First-principles data

DFT (PBEsol) gives a neutral Fe vacancy in Li3FeN2 (space group C2/c) (24-atom cell) a DOS near EF (about ±0.4 eV) of 0.336 states/eV per atom, a spin polarization ratio near the Fermi energy of 8.90 %, a net magnetic moment of the simulation cell (spin only) of 5.513 μ_B and a highest spin moment of any atom of 1.377 μ_B.
DFT-LDA gives FeB-type TiSi (space group No. 62) (remark: doubtful: the average over energy may be far from the value at the Fermi level itself, and can even change the other way) a DOS near EF (about ±0.4 eV) of 0.430 states/eV per atom.
DFT (PBEsol) gives calcium magnesium scandium germanide (CaMgScGe2) (space group No. 65) a DOS near EF (about ±0.4 eV) of 0.488 states/eV per atom.
DFT (r2SCAN) predicts that substitutional Sb on the Ge site in Sn2CGe (space group No. 156) (1 out of 9) has a DOS near EF (about ±0.4 eV) of 0.227 states/eV per atom.
DFT (PBEsol) gives hafnium tungsten vanadium oxide (HfWV2O8) (space group No. 47) a DOS near EF (about ±0.4 eV) of 0.496 states/eV per atom, a spin polarization ratio near the Fermi energy of 76.25 % and a highest spin moment of any atom of 1.667 μ_B.
DFT (PBE) predicts that a neutral vacant Se site (site 1 of 2) in Hf2SSe2Te (space group No. 156) (24-atom simulation cell) (remark: doubtful) has a DOS near EF (about ±0.4 eV) of 0.377 states/eV per atom.
DFT-LDA predicts that W substituting for Nb (6-fold site) in Nb3B2 (space group P4/mbm) (1 in 18) has a DOS near EF (about ±0.4 eV) of 0.310 states/eV per atom.
DFT (PBE) gives nickel silver telluride (Ni2AgTe4) (space group No. 227) a DOS near EF (about ±0.4 eV) of 0.619 states/eV per atom.
DFT (PBE) gives a neutral vacant Ti site (site 2 of 3) in zirconium titanium nitride (ZrTi5N6) (space group No. 12) (36-atom simulation cell) a DOS near EF (about ±0.4 eV) of 0.353 states/eV per atom.
DFT (r2SCAN) gives substitutional Sr on the Cs site in cesium osmium oxide (CsOs2O6) (space group No. 141) (1 out of 4) a DOS near EF (about ±0.4 eV) of 0.556 states/eV per atom.
WC gives substitutional C on the N site in Cu3NF3 (space group No. 221) (1 out of 4) (remark: doubtful: the average over energy may be far from the value at the Fermi level itself, and can even change the other way) a DOS near EF (about ±0.4 eV) of 0.572 states/eV per atom.
DFT (PBEsol) gives CuGaSSe (space group No. 156) a DOS near EF (about ±0.4 eV) of 0.259 states/eV per atom.